a substrate-free ZrO₂ film with a thickness of 2 cation layers, cut parallel to the (111) plane of the polar Pca21 crystal (polar axis c, with 4 H2O taken up on each face per 46 Å² cell) was studied in r2SCAN on r2SCAN+rVV10 geometries (remark: the same calculation in r2SCAN+rVV10 missed its lab check; includes the effect of the field from its faces' net charge), where its total-energy change on adsorption per H₂O added to the pristine slab (negative if stabilizing) equals -1.096 eV.
Within r2SCAN+rVV10, a free-standing (001) film of 6 cation layers cut from polar orthorhombic (Pca21) HfO2 (polar axis c, with 1 × (NH2⁻ added on the positive face and H⁺ added on the negative face) per 26 Å² cell) (remark: not checked against measurements; rough, as the bare film leaves this phase) is found to have a ΔE per surface charge pair added by NH₃ uptake, vs. the bare slab (negative if favorable) of -0.564 eV.